First-principles data

r2SCAN+SOC gives Tl2HSBr in P4mm a hole eff. mass (directional harmonic avg.) of 0.384 m0.
PBEsol predicts that In2Al3Sb5 in I-4m2 has a hole eff. mass (directional harmonic avg.) of 0.103 m0, a shear modulus (VRH average) of 25.25 GPa, a Hill-averaged Young's modulus of 64.67 GPa, an elastic stiffness constant C11 of 88.40 GPa and an elastic stiffness constant C12 of 22.42 GPa.
PBEsol predicts that Rb2SnZn2Te4 in C2/m has a hole eff. mass (directional harmonic avg.) of 0.554 m0, a shear modulus (VRH average) of 13.32 GPa, a Hill-averaged Young's modulus of 33.53 GPa, an isotropic Poisson ratio (VRH) of 0.258 and a vL (polycrystal) of 2.806 km s⁻¹.
AK13 predicts that magnesium nickel oxide (Mg5NiO6) in C2/m, monoclinic (remark: doubtful) has a hole eff. mass (directional harmonic avg.) of 1.783 m0.
TASK predicts that potassium copper oxide (KCu3O2) in P-3m1, trigonal (remark: doubtful) has a hole eff. mass (directional harmonic avg.) of 0.973 m0.
r2SCAN+D4 gives Mg6SSe2Te3 in Pm, monoclinic a hole eff. mass (directional harmonic avg.) of 0.707 m0.
r2SCAN gives lead bismuth tin oxide (PbBi2SnO6) in R3, rhombohedral a hole eff. mass (directional harmonic avg.) of 1.349 m0.
PBEsol predicts that Cs4Li4PoTe3 in I4mm, tetragonal has a hole eff. mass (directional harmonic avg.) of 0.676 m0.
r2SCAN gives ordered Ba2ZnAs0.5P1.5 in Cm, monoclinic (remark: doubtful) a hole eff. mass (directional harmonic avg.) of 0.529 m0.
PBEsol predicts that potassium lithium zirconium selenide (K2Li2ZrSe4) in C2/m, monoclinic (remark: doubtful) has a hole eff. mass (directional harmonic avg.) of 0.513 m0.
r2SCAN predicts that lithium yttrium oxide (Li5YO4) in C2/m, monoclinic (remark: doubtful) has a hole eff. mass (directional harmonic avg.) of 1.320 m0.
r2SCAN gives KLiMgO2 in C2/m (remark: doubtful) a hole eff. mass (directional harmonic avg.) of 2.876 m0.
SG4 gives ordered Ga0.4Al0.6N in R3m, rhombohedral a hole eff. mass (directional harmonic avg.) of 0.622 m0.
r2SCAN predicts that GaAl2BAs4 in R3m, rhombohedral has a hole eff. mass (directional harmonic avg.) of 0.170 m0.
OFR2 gives Ag7TaO6 in R3 a hole eff. mass (directional harmonic avg.) of 1.656 m0.
r2SCAN predicts that ordered In0.2Ga0.8P0.2As0.8 in R3m, rhombohedral has a hole eff. mass (directional harmonic avg.) of 0.150 m0.
r2SCAN gives SrMg3SnN4 in Cm (remark: doubtful) a hole eff. mass (directional harmonic avg.) of 1.203 m0.
GLLB-SC gives SnSi4C5 in Imm2 a hole eff. mass (directional harmonic avg.) of 0.651 m0.
SG4 gives ordered Mg0.75Hg0.25S0.25Se0.75 in Amm2, orthorhombic a hole eff. mass (directional harmonic avg.) of 0.374 m0, a shear modulus (VRH average) of 14.59 GPa, a Hill-averaged Young's modulus of 39.95 GPa, an ω_max(Γ) of the simulation cell of 329.4 cm⁻¹, an isotropic Poisson ratio (VRH) of 0.369 and a vL (polycrystal) of 4.008 km s⁻¹.
TASK gives BaSeI in Immm (remark: doubtful) a hole eff. mass (directional harmonic avg.) of 4.220 m0.
r2SCAN-L gives MgBeZn4Se2Te4 in Cm, monoclinic (remark: doubtful) a hole eff. mass (directional harmonic avg.) of 0.331 m0.
rVV10 predicts that ordered AlTe0.5S0.5 in C2/m, monoclinic has a hole eff. mass (directional harmonic avg.) of 0.403 m0, a shear modulus (VRH average) of 10.31 GPa, a Hill-averaged Young's modulus of 27.56 GPa, an ω_max(Γ) of the simulation cell of 439.7 cm⁻¹, a ΔH_mix relative to AlTe (P-3m1) and AlS (P-3m1) of 37.05 meV per atom and an isotropic Poisson ratio (VRH) of 0.337.
r2SCAN gives indium gallium phosphide (In2GaP3) in R3, rhombohedral a hole eff. mass (directional harmonic avg.) of 0.231 m0.
LDA gives K4Na4SOSe2 in I4mm, tetragonal (remark: doubtful) a hole eff. mass (directional harmonic avg.) of 1.507 m0.